DFT results

hybrid DFT (HSE06) run on orthorhombic HfSn2SiO8 (#59) finished: density = 7.218 g/cm³, mean distance to the nearest neighbour = 1.901 Å, lattice constant a = 6.531 Å, lattice constant b = 6.555 Å, lattice constant c = 6.147 Å
PET-OMat-S (machine-learned potential) run on monoclinic intermetallic La2Au2CuPt3 (#8), -1.2% biaxial strain in the (001) plane finished: volume = 20.6 Å³/atom